Simulation summary

r2SCAN+rVV10 with HSE06 band edges predicts that the Cu(100) (Fm$\bar{3}$m)/Bi$_2$SiO$_5$(100) (Cmc2$_1$) contact (remark: this method failed a lab check: a barrier's change between two metals on one substrate) has a Φ$_{Bn}$ of 0.936 eV and a Φ$_{Bp}$ of 2.80 eV. r2SCAN+rVV10 with HSE06 band edges predicts that Cs$_2$TeBr$_6$(100) (Fm$\bar{3}$m) on BaO$_2$(001) (I4/mmm) has an E$_v$(Cs$_2$TeBr$_6$) - E$_v$(BaO$_2$) of 0.119 eV and an E$_c$(Cs$_2$TeBr$_6$) - E$_c$(BaO$_2$) of -1.30 eV. DFT-r2SCAN predicts that Pt$_2$Bi$_2$O$_7$ pyrochlore has a net magnetic moment μ of 0.00 μB/atom. DFT-r2SCAN predicts that the (010) surface of Y3TaN4 (space group Cmmm) has a surface energy γ of 1.29 J/m2. r2SCAN with HSE06 band edges gives Mg on InAlAs2(110) (remark: this method failed a lab check: a barrier's change between two contacts on one III–V crystal; this method failed a lab check: a barrier's change between two nitrides or other such compounds on Si or Ge) a Φ$_{Bn}$ of 0.269 eV and a Φ$_{Bp}$ of 1.09 eV. DFT-r2SCAN gives a Pt/a-Al$_2$O$_3$ gate stack (remark: a learned potential made the glass) a work function Φ of the detached electrode of 5.42 eV and an unrelaxed work of adhesion of 1.11 J/m2. DFT-r2SCAN predicts that the Al(Mg) alloy at 850 K has a grain boundary segregation free energy of -0.316 eV, a minimum segregation energy of -0.421 eV and a volume increase per atom of solute in solid solution of 5.55 Å^3. r2SCAN+rVV10 with HSE06 band edges predicts that Fm-3m Cu(100) on Fm-3m ZrO2(111), fit 3 (remark: this method failed a lab check: a barrier's change between two metals on one substrate) has a Φ$_{Bn}$ of 1.00 eV and a Φ$_{Bp}$ of 3.99 eV. As measured, Cu on ZrO2 has a Schottky barrier for electrons of 3.25 eV (ALD film on (100) Si, internal photoemission). HSE06 + spin-orbit coupling predicts that the In$_{0.4375}$Ga$_{0.5625}$P$_{0.5625}$Sb$_{0.4375}$–Mg$_{0.1875}$Cd$_{0.8125}$S heterointerface on InP(110) has an E$_v$(In0.4375Ga0.5625P0.5625Sb0.4375) - E$_v$(Mg0.1875Cd0.8125S) of 1.76 eV, a calculated E$_g$(In$_{0.4375}$Ga$_{0.5625}$P$_{0.5625}$Sb$_{0.4375}$) of 0.925 eV and a calculated E$_g$(Mg0.1875Cd0.8125S) of 2.40 eV. a dielectric-dependent hybrid + spin-orbit coupling gives the YIn$_{0.75}$Sc$_{0.25}$O$_3$–SrTiO$_3$ heterointerface on Sr$_{0.5}$Pb$_{0.5}$TiO$_3$(001) an E$_v$(YIn0.75Sc0.25O3) - E$_v$(SrTiO3) of -0.168 eV, a calculated E$_g$(YIn0.75Sc0.25O3) of 5.51 eV and a calculated E$_g$(SrTiO$_3$) of 3.44 eV. r2SCAN+rVV10 gives MoN-terminated MoN(11$\bar{2}$0) covered by Rh(111) a separation work of 4.02 J/m2, an interfacial work of adhesion (bounded above by 2γ of the metal) of 4.02 J/m2, a Young's contact angle of 59.5 ° and a metal–substrate distance of 2.00 Å. r2SCAN+rVV10 predicts that Fm-3m PrH2(111) on Fm-3m Al(111) has an ideal work of separation (W$_{sep}$) of 1.43 J/m2, a minimum interfacial distance of 1.89 Å and a contact potential difference V$_{CPD}$ of -1.14 eV.